DFT results

gaseous CrCp2, name: bis(cyclopentadienyl)chromium by r2SCAN-D4//ωB97X-D3(BJ) → electronic spin-state splitting E_quintet − E_triplet 0.50 eV
gaseous RuF2Cl2, name: dichlorodifluororuthenium by ωB97M-V//ωB97X-D3(BJ) (remark: a ground state's spin is unsure) → electronic spin-state splitting E_quintet − E_triplet 0.04 eV, E(singlet) − E(triplet) -0.01 eV
gaseous RuF3⁺, triplet, cation of: ruthenium trifluoride by B2GP-PLYP-D3(BJ)//ωB97X-D3(BJ) (remark: a ground state's spin is unsure) → electronic spin-state splitting E_quintet − E_triplet 0.02 eV
gaseous IrCl(NH2)⁺, triplet, cation of: amidochloroiridium by ωB97M-V//ωB97X-D3(BJ) → electronic spin-state splitting E_quintet − E_triplet 0.50 eV
gaseous RuF2(NH2)⁺, triplet, cation of: amidodifluororuthenium by r2SCAN-D4//ωB97X-D3(BJ) → electronic spin-state splitting E_quintet − E_triplet 0.18 eV
gaseous RuCl2(NH2)⁻, triplet, anion of: amidodichlororuthenium by PBE0-D3(BJ)//ωB97X-D3(BJ) → electronic spin-state splitting E_quintet − E_triplet 0.15 eV
gaseous Mo(iPrCp)H, name: hydrido(isopropylcyclopentadienyl)molybdenum by PBE0-D3(BJ)//ωB97X-D3(BJ) (remark: a ground state's spin is unsure) → electronic spin-state splitting E_quintet − E_triplet 0.09 eV
gaseous MoCp⁺, triplet, cation of: (cyclopentadienyl)molybdenum by PBE0-D3(BJ)//ωB97X-D3(BJ) → electronic spin-state splitting E_quintet − E_triplet 0.17 eV
gaseous V(OH)2⁻, triplet, anion of: dihydroxovanadium by ωB97M-V//ωB97X-D3(BJ) (remark: a ground state's spin is unsure; spin-contaminated) → electronic spin-state splitting E_quintet − E_triplet 0.27 eV
gaseous RhOBr2⁺, triplet, cation of: dibromooxorhodium by ωB97M-V//ωB97X-D3(BJ) → electronic spin-state splitting E_quintet − E_triplet 0.60 eV
gaseous Mn(CO)2⁻, triplet, anion of: dicarbonylmanganese by B2GP-PLYP-D3(BJ)//ωB97X-D3(BJ) (remark: the quintet is spin-contaminated, so the true gap may differ much; a ground state's spin is unsure) → electronic spin-state splitting E_quintet − E_triplet 0.05 eV
gaseous MoOCl⁻, triplet, anion of: chlorooxomolybdenum by PBE0-D3(BJ)//ωB97X-D3(BJ) (remark: a ground state's spin is unsure) → electronic spin-state splitting E_quintet − E_triplet -0.09 eV
gaseous Re(OH)4⁻, triplet, anion of: tetrahydroxorhenium by PBE0-D3(BJ)//ωB97X-D3(BJ) (remark: a ground state's spin is unsure) → electronic spin-state splitting E_quintet − E_triplet -0.04 eV
gaseous RhOF, name: fluorooxorhodium by PBE0-D3(BJ)//ωB97X-D3(BJ) → electronic spin-state splitting E_quintet − E_triplet 0.31 eV
gaseous WCp(NO), name: (cyclopentadienyl)(nitrosyl)tungsten by ωB97M-V//ωB97X-D3(BJ) (remark: a ground state's spin is unsure; spin-contaminated) → electronic spin-state splitting E_quintet − E_triplet 0.02 eV, E(singlet) − E(triplet) 0.19 eV
gaseous RhF2⁺, triplet, cation of: rhodium difluoride by PBE0-D3(BJ)//ωB97X-D3(BJ) → electronic spin-state splitting E_quintet − E_triplet 0.39 eV